DFT results

Formula, Functional, Remark, Hopping barrier of interstitial B [eV]
B diffusion in bulk Rh, r2SCAN+rVV10, the same calculation in r2SCAN missed its lab check, 2.23